Simulation summary

Within rev-vdW-DF2, Hf(HF)NF2 adsorbed on the Hf/N-terminated HfN(100) surface is found to have a d_min(Hf–N), adsorbate Hf to surface N of 2.12 Å, a nearest-neighbour distance from adsorbate Hf to surface Hf of 3.00 Å, a d_min(F–Hf), adsorbate F to surface Hf of 2.23 Å, a d_min(N–Hf), adsorbate N to surface Hf of 2.01 Å, a longest Hf-F bond length in the adsorbate of 2.36 Å and a F–H bond length in the adsorbate of 0.97 Å.